With DFT (r2SCAN), we obtain for YCuGa in Pnma a distance between the nearest copper and gallium atoms of 2.50 Å and a distance between the nearest yttrium and copper atoms of 2.98 Å.
With DFT (r2SCAN), we obtain for Li2BaSi in Pmmn a C44 of 18.5 GPa, a C55 of 12.7 GPa and a C66 of 22.9 GPa.
With r2SCAN+rVV10, we obtain for La10As3Se7 in C2/m an average Bader volume per La atom of 23.3 Å3, an average Bader volume per As atom of 34.9 Å3 and an average Bader volume per Se atom of 33.1 Å3.
With DFT (r2SCAN), we obtain for HfTiBiP in P-3m1 a principal component of the electric field gradient at the hafnium site of -3.01 ×10²¹ V/m², an EFG asymmetry (Hf) of 0.00, a Hf NQCC (absolute value) of 245 MHz, a highest ν_NQR(Hf) of 52.5 MHz, a principal component of the electric field gradient at the titanium site of -0.40 ×10²¹ V/m² and an EFG asymmetry (Ti) of 0.00.